DFT results

r²SCAN run on a-InGaZnO₄ (cooling rate 3 K/ps), O atom (bonded to 1 In, 1 Ga and 1 Zn; 3.44 Å from the defect) at interstitial H (charge +1; as a hydroxyl; nearest metals Zn at 2.4 Å, Zn at 2.5 Å, In at 2.6 Å, Ga at 2.9 Å and In at 3.0 Å) (remark: such values missed their lab check; a learned potential made the glass; includes a lasting rearrangement of the glass) finished: ¹⁷O NMR quadrupolar coupling parameter C_Q = 4.11 MHz, quadrupolar asymmetry parameter η_Q = 0.26